Computed values

formula & space group & method & remark & shortest wavelength at which a waveguide's dispersion is anomalous [nm] \\
\hline
alpha-germanium monosulfide & - & r2SCAN+D4 with the gap of HSE06 & the shortest wavelength that was tried & 805 \\
tetragonal HZO (HfZrO$_4$) & P$\bar{4}$m2 & MPB, on r2SCAN with the gap of HSE06 & - & 501 \\
tetragonal Ca$_4$GeSi$_3$N$_8$ & P$\bar{4}$ & MPB, on r2SCAN with the gap of HSE06 & - & 579 \\
LuAP perovskite & - & MPB, on r2SCAN with the gap of HSE06 & - & 488 \\